Computed values

| formula | space group | theory | result |
|---|---|---|---|
| monoclinic Mg6S5Se | C2/m, #12 | HISS | calculated widest gap near the Fermi level 4.154 eV; calculated gap between filled and empty levels 4.154 eV |
| hexagonal ScCo6Ge6 (scandium cobalt germanide) | P6/mmm, #191 | HISS | calculated band gap 0.00 eV |